| Formula | System | Functional | Remark | out-of-plane IR intensity per cell [km/mol] |
|---|---|---|---|---|
| amorphous SiO2 with 4.1 OH per nm² | band of the bend of OH bonded to Si (the 2nd highest in wavenumber of 3 such; 2 modes per cell) at the reacting site before the step O-H* + O-MoOCl3* → (O)2MoOCl2* + HCl (earlier: MoOCl4 binds at O-H and loses Cl as HCl), 1.5 nm² cell | PBEsol | not checked against measurements; one small patch, and a learned potential made the glass | 12 |